Simulation summary

Pb₂WO₅ (space group #12), n-type carriers
functional: HSE06 + spin-orbit coupling
Seebeck coefficient at 600 K (doping 1e+18 per cm³): -612 μV/K
Seebeck coefficient at 600 K (doping 1e+19 per cm³): -414 μV/K
Seebeck coefficient at 600 K (doping 1e+20 per cm³): -219 μV/K
Seebeck coefficient at 600 K (doping 1e+21 per cm³): -54 μV/K

ordered Ba₀.₂Sr₀.₈Te (space group #139), n-type carriers
functional: HSE06 + spin-orbit coupling
Seebeck coefficient at 600 K (doping 1e+18 per cm³): -543 μV/K
Seebeck coefficient at 600 K (doping 1e+19 per cm³): -347 μV/K
Seebeck coefficient at 600 K (doping 1e+20 per cm³): -167 μV/K
Seebeck coefficient at 600 K (doping 1e+21 per cm³): -45 μV/K

α-yttrium sulfofluoride, p-type conduction
functional: HSE06 + spin-orbit coupling
Seebeck coefficient at 600 K (doping 1e+18 per cm³): 632 μV/K
Seebeck coefficient at 600 K (doping 1e+19 per cm³): 435 μV/K
Seebeck coefficient at 600 K (doping 1e+20 per cm³): 246 μV/K
Seebeck coefficient at 600 K (doping 1e+21 per cm³): 99 μV/K